DFT results

At the LDA level, cubic NbRuCo$_{4}$ (F-43m) shows a density of states within about 0.2 eV of the Fermi level of 1.658 states/eV per atom, a spin polarisation near the Fermi level of -35.74 % and a largest spin moment on one atom of 0.775 μB. According to r2SCAN, TiC (Cmmm) has a density of states within about 0.2 eV of the Fermi level of 0.259 states/eV per atom and a mean Fermi velocity of 5.355 10⁵ m/s. At the LDA level, orthorhombic Al$_{3}$P$_{2}$Sb (Immm) (lattice fixed to that of Al$_{3}$As$_{2}$Sb) shows a density of states within about 0.2 eV of the Fermi level of 0.309 states/eV per atom. According to r2SCAN, tetragonal Mg$_{4}$CuGa (I422) (pressure: 8 GPa) has a density of states within about 0.2 eV of the Fermi level of 0.327 states/eV per atom. According to PBEsol, tetragonal RhNi$_{6}$Ag (P4/mmm) has a density of states within about 0.2 eV of the Fermi level of 1.408 states/eV per atom, a spin polarisation near the Fermi level of -55.76 % and a largest spin moment on one atom of 0.787 μB. According to PBEsol, V3Al2C2N3 (R3m) (-3% biaxial strain in the (10-10) plane) has a density of states within about 0.2 eV of the Fermi level of 0.364 states/eV per atom, an energy relative to the unstrained cell of 33.33 meV/atom and a mean in-plane stress, positive in tension of -21.46 GPa. At the LDA (VWN) level, NbS (P63/mmc) (started as wurtzite) (remark: doubtful) shows a density of states within about 0.2 eV of the Fermi level of 1.096 states/eV per atom. According to HSE03, tetragonal CrRu$_{8}$ (I4/mmm) has a density of states within about 0.2 eV of the Fermi level of 0.910 states/eV per atom.